Simulation summary

Task: estimate the transition-state theory on rev-vdW-DF2//r²SCAN+rVV10 result for the etch step (*N)2(*NH)Si(OH) + HF(g) + NH3(g) → (*N)2(*NH)SiF + H2O(g) + NH3(g) (HF replacing OH, with NH3 as the proton's relay) on β-Si₃N₄(0001) with a mixed termination of 6.0 OH nm⁻² and 6.0 NH nm⁻² (supercell cross-section 1.50 nm²) (remark: r2SCAN+rVV10 missed its lab check on barriers; a higher saddle may lie on the way; a lower path may exist; a proton is already shared or passed in the adsorbed state; the saddle covers only a later part of the step; the surface is metastable, as it has a lower form).
Answer: log₁₀[k(25 °C)/s⁻¹] for reaction from the adsorbed complex -11.5, log₁₀[k(250 °C)/s⁻¹] for reaction from the adsorbed complex -1.1 and log₁₀[k(600 °C)/s⁻¹] for reaction from the adsorbed complex 4.5

Task: estimate the transition-state theory on HSE06-D3(BJ)//r²SCAN+rVV10 with a ωB97M-V cluster correction result for the reaction O-H* + SiMe4 → O-SiMe3* + CH4 (first ligand exchange) on α-cristobalite SiO2(101) with 4.9 single silanols per nm² (1.63 nm² cell) (remark: r2SCAN+rVV10 missed its lab check on barriers).
Answer: log10(k_f/s⁻¹) at 300 °C starting from the adsorbed pre-reaction complex -5.3 and log10(k_f/s⁻¹) at 400 °C starting from the adsorbed pre-reaction complex -2.9

Task: estimate the transition-state theory on RPBE//r²SCAN+rVV10 result for the etch step (*Ge)2(*GeH)Ge(OH) + HF(g) + HF(g) → (*Ge)2GeF(OH) + *GeH2 + HF(g) (HF breaking the Ge-Ge dimer bond, with a second HF as the proton's relay) on Ge(100)-(2×1), with one OH and one H on each dimer, and every OH on the same side of the row (at the Ge that starts bonded to O at 1.80, Ge at 2.44, Ge at 2.45 and Ge at 2.51 Å, whose 2.51 Å bond breaks, 1.28 nm² cell) (remark: r2SCAN+rVV10 missed its lab check on barriers; the relay never takes the proton).
Answer: log₁₀[k(25 °C)/s⁻¹] for reaction from the adsorbed complex -13.6, log₁₀[k(250 °C)/s⁻¹] for reaction from the adsorbed complex -1.8 and log₁₀[k(600 °C)/s⁻¹] for reaction from the adsorbed complex 4.6